First-principles data

Within hybrid DFT (HSE06), Cr incorporated on the Nb sublattice in Ta$_{2}$NbWC$_{3}$ (R3m) (site fraction 1/4) is found to have an energy of substitution of 2.20 eV.

Within DFT (PBEsol), Sc$_{2}$MoGa$_{5}$ (I4mm) is found to have a lowest optical phonon frequency at Γ (imaginary shown as negative) of 68.23 cm⁻¹.

Within hybrid DFT (HSE06), the neutral Ag self-interstitial in Ca$_{3}$Y$_{3}$AgS$_{8}$ (R-3m) (30-atom simulation cell) is found to have a calculated max. energy gap near E$_{F}$ of 1.020 eV and a calculated E$_{LUMO}$ − E$_{HOMO}$ of 0.000 eV.

The (10-10) surface of MgPd3Cu2 (P-3m1) (3.7 Å film) was studied in hybrid DFT (HSE06) (remark: doubtful), where its average DOS within approximately ±0.2 eV of the Fermi level equals 0.234 states/eV per atom.